Calculated properties

## extra O atom at an interstitial site near the amorphous Al2O3/amorphous InGaZn4O7 interface, 0.6 Å into the amorphous InGaZn4O7 from interface 2, bonded to 1 In + 1 O + 1 Zn at charge 0, bonded to 1 Al + 2 In + 1 Zn at charge -2
TASK results
remark: one site in one model; shallow levels aren't counted
stable charge state q at E_F = E_V (amorphous InGaZn4O7): 0.00 e
equilibrium defect charge in the n-type limit, E_F = E_C of amorphous InGaZn4O7: -2 e